Simulation summary

Calculations on a Ga dopant on a Co site in InCuCoNb [No. 216] (1 in 8) with PBEsol (remark: doubtful) yield a substitution energy of 1.3 eV.
Calculations on PdNiPt4Ir6 [No. 2] with r2SCAN yield a density of states within about 0.4 eV of the Fermi level of 1.231 states/eV per atom and an energy of mixing from Ir3Pt2Ni and Ir3Pt2Pd in the C2/m structure of 2.949 meV/atom.